First-principles data

| crystal | symmetry | system | theory | remark | result |
|---|---|---|---|---|---|
| aqueous cleavage of the Sn-O bond of Sn(OH)3-OSn(OH)2CH3 (a cluster model of a tin-oxo resist) by HF2⁻ | - | 3 additional explicit water molecules, 1 M etchant, pathway in which the metal first binds the incoming group | ωB97M-V/SMD//B3LYP-D4 | this method missed its lab check; includes the metal's uptake of water; the metal may hold too few waters; forms with a further bridge, which can be much lower, were left out | reactant-complex free energy at 25 °C, referenced to the free reactants -17.4 kJ mol⁻¹; Gibbs free energy of the first transition state (Sn-F bond formation and H transfer) relative to the separated reactants at 25 °C -4.8 kJ mol⁻¹; G(intermediate) − G(separated reactants) at 25 °C (bond intact, new non-aqua ligand on the metal) -66.1 kJ mol⁻¹; relative free energy of TS2 at 25 °C (Sn-O cleavage, separated reactants taken as zero) -29.8 kJ mol⁻¹; free energy of the product complex with respect to the isolated reactants at 25 °C -84.1 kJ mol⁻¹ |
| amorphous gallium-zinc oxide (1:2 Ga:Zn) | - | Ga atom (bonded to 4 O at 1.81 to 1.92 Å) (the lower in coupling of 2 such), defect-free quenched configuration #1 | HSE06 on r²SCAN geometries | such values missed their lab check; a learned potential made the glass; the sign means little, as η is near 1 | C_Q(⁷¹Ga) -26.3 MHz |
| amorphous phase of In-Ga-Zn-O with 5:1:3 cation stoichiometry | - | O atom (of a hydroxyl; neighbours Zn at 2.03 Å (which has 3 O), In at 2.18 Å (5 O), In at 2.36 Å (6 O); H at 1.002 Å; 1.0 Å from the defect) at interstitial H (charge -1; as a hydroxyl; nearest metals Zn at 2.4 Å, In at 2.6 Å, Zn at 2.6 Å, In at 2.7 Å and Zn at 2.9 Å) | r²SCAN ΔSCF | a learned potential made the glass; it may ionize in a larger cell; metals trap two of the electrons, and in HSE06 such forms are almost never as stable as charge +1; includes a lasting rearrangement of the glass; without the cell's charged background, about 0.2 eV higher per unit of positive charge | O 1s binding energy relative to the average for oxygen in the defect-free film 0.90 eV |
| Si(100)-(2×1), with one H on each dimer atom | - | reaction Ru(cymene)(chd) → Ru(cymene)* + chd (Ru(cymene)(chd) = (1,3-cyclohexadiene)(p-cymene)ruthenium), 1.18 nm² cell | rev-vdW-DF2//r²SCAN+rVV10 | not checked against measurements | overall reaction energy, separated reactants to separated products 0.09 eV |
| FE-phase HfO2 (Pca21) with [La] = 6.25% of cation sites, compensating [V_O] = 1.56% of O sites and the dopants filling consecutive cation c-planes one by one | - | no applied stress, Hf30La2O63 supercell, polarity inversion in 32 f.u. via the lowest-energy unconstrained route found | r²SCAN+rVV10 | not checked against measurements | ferroelectric switching barrier 50.5 meV per formula unit |
| wurtzite GaN | P63mc | Sc on Ga's site next to a vacancy of N, net spin 0 μB at charge +3 and 1 μB at charge +2, in a metastable form at charge +2 | HISS | the pair isn't bound at some charges; one vibration describes it poorly; such values missed their lab check | Huang-Rhys parameter for charge state +3, from the relaxed geometry of charge state +2 38; 1D effective phonon energy ħΩ, charge +3, +3/+2 CCD 27 meV; Huang-Rhys parameter for charge state +2, from the relaxed geometry of charge state +3 45; 1D effective phonon energy ħΩ, charge +2, +3/+2 CCD 21 meV; FWHM at 0 K of the luminescence from electron capture by a centre of charge +3 0.35 eV |
| surface dissociation step AlBrCl3* + * → AlBrCl2* + Cl* on Al/Sc-terminated Al3Sc(111) | - | - | harmonic transition-state theory on rev-vdW-DF2 | this method missed its lab check on barriers | log₁₀ of the forward rate constant k_f (s⁻¹) at 200 °C 9.3; log₁₀ of the forward rate constant k_f (s⁻¹) at 300 °C 9.8; log₁₀ of the forward rate constant k_f (s⁻¹) at 400 °C 10.2; log10 of the reverse reaction rate per site in s⁻¹ at unit coverages and 300 °C 3.1 |
| O_i in a-Ga-Zn-O (Ga:Zn = 5:1) | - | at a site where it rests at charge 0 as a peroxide ion, with O bonded to Ga at 1.82 Å, and O bonded to Zn at 1.92 Å, Ga at 1.92 Å | DD-PBE0 | a learned potential made the glass; not checked against measurements, and a related check on crystals missed; a single hole may be bound too weakly; one site in one model | effective electron–electron correlation energy U -0.39 eV |